Simulation summary

alpha-FeF3 by r2SCAN meta-GGA (remark: not the ground state) -> lattice constant a 5.020 Å, lattice constant c 13.46 Å, density 3.826 g/cm³, mean distance to the nearest neighbour 1.936 Å [experimental value: a = 5.205, c = 13.321 Å (VF3 type), density 3.52 g/cm³ (D0_12)]
γ-Ge3N4 (space group Fd-3m) by PBE+D3(BJ) -> calculated band gap 1.94 eV